Calculated properties

Crystal, System, Functional, Result
second transition state in the aqueous cleavage of the Si-C bond of Si(OH)3-CH3 (a low-k organosilicate cluster model) by HF, "1 further explicit water, etchant at 1 mol/L, associative path; at this point: Si-C breaks and H transfer", B3LYP-D4/C-PCM, length of the Si–C bond to the leaving group 2.047 angstrom; magnitude of the imaginary wavenumber 1212 cm^-1
first transition state in the aqueous cleavage of the Si-C bond of SiF3-CH2Si(OH)3 (a cluster model of SiC or SiCO) by F⁻, "3 further explicit waters, etchant at 1 mol/L, associative path; at this point: Si-O forms and H transfer", B3LYP-D4/C-PCM, length of the Si–C bond to the leaving group 1.815 angstrom; magnitude of the imaginary wavenumber 45 cm^-1; length of the forming Si–O bond 3.327 angstrom; angle between the forming bond and the leaving-group bond 80 °
the first transition state in the aqueous cleavage of the Si-C bond of SiF3-CH2Si(OH)3 (a cluster model of SiC or SiCO) by acid hydrolysis with H3O⁺, "3 further explicit waters, etchant at 1 mol/L, associative path; at this point: Si-O forms and H transfer", B3LYP-D4/C-PCM, length of the Si–C bond to the leaving group 1.858 angstrom; magnitude of the imaginary wavenumber 193 cm^-1; length of the forming Si–O bond 2.235 angstrom; angle between the forming bond and the leaving-group bond 165 °
the intermediate in the aqueous cleavage of the Si-C bond of Si(OH)3-CH3 (a cluster model of a low-k organosilicate) by HF2⁻, "6 further explicit waters, etchant at 1 mol/L, associative path; at this point: adduct", B3LYP-D4/C-PCM, length of the Si–C bond to the leaving group 1.872 angstrom; silicon–fluorine distance in the new bond 1.748 angstrom; angle between the newly formed bond and the leaving-group bond 93 °
intermediate in the aqueous cleavage of the Si-C bond of Si(OSiH3)2(OH)-CH3 (a cluster model of a low-k organosilicate) by water (helped by ethylenediamine), "3 further explicit waters, etchant at 1 mol/L, associative path; at this point: adduct", B3LYP-D4/C-PCM, length of the Si–C bond to the leaving group 1.883 angstrom
"intermediate in the aqueous cleavage of the Si-C bond of SiF3-CH2F (a cluster model of a low-k film, as made or after a plasma) by water", "3 further explicit waters, in pure water, associative path; at this point: adduct", B3LYP-D4/C-PCM, length of the Si–C bond to the leaving group 1.895 angstrom; silicon–oxygen distance in the new bond 1.689 angstrom; angle between the newly formed bond and the leaving-group bond 121 °
protolytic elimination of CH4 from SiH(CH3)3 + H2 to form SiH2(CH3)2 in the gas phase, -, ωB97X-D3(BJ), r(Si–C) of the reacting bond in the first reactant 1.87 angstrom; Mayer bond order (MBO) of the reactive Si–C bond in the first reactant 1.11; Hirshfeld atomic charge on silicon in reactant 1 0.36 e; H–H distance of the second reactant's reacting bond 0.76 angstrom; Mayer bond order for the H-H bond of the second reactant that undergoes reaction 1.00
transition state of the gas-phase protolysis SiI2(CH3)(N(CH3)2) + HI → SiI3N(CH3)2 + CH4, on the singlet potential energy surface, ωB97X-D3(BJ), length of the breaking Si–C bond 2.28 angstrom; Si-C Mayer bond order (breaking bond) 0.50; length of the breaking H–I bond 2.22 angstrom; H-I Mayer bond order (breaking bond) 0.31; length of the forming Si–I bond 3.21 angstrom; Mayer bond order (MBO) of the Si–I bond being formed 0.35
"second transition state in the aqueous cleavage of the Si-C bond of Si(OH)3-C6H5 (a cluster model of a low-k film, as made or after a plasma) by F⁻", "3 further explicit waters, etchant at 1 mol/L, associative path; at this point: Si-C breaks and 2 H transfers", B3LYP-D4/C-PCM, length of the Si–C bond to the leaving group 2.653 angstrom; magnitude of the imaginary wavenumber 316 cm^-1
Ga(CH3)3 + SiF4 → Ga(CH3)2F + SiF3CH3 ligand-exchange transition state in the gas phase, on the singlet potential energy surface, ωB97X-D3(BJ), length of the forming Si–C bond 1.97 angstrom; Mayer bond order (MBO) of the Si–C bond being formed 0.98
the transition state of the gas-phase ligand exchange AlH(CH3)2 + SiH4 → AlH2(CH3) + SiH3CH3, singlet path, ωB97X-D3(BJ), length of the forming Si–C bond 2.24 angstrom; Mayer bond order (MBO) of the Si–C bond being formed 0.55
intermediate in the aqueous cleavage of the Si-C bond of Si(OH)F2-CH2SiH3 (a cluster model of SiC or SiCO) by H3PO4, "3 further explicit waters, etchant at 1 mol/L, associative path; at this point: adduct", B3LYP-D4/C-PCM, length of the Si–C bond to the leaving group 1.860 angstrom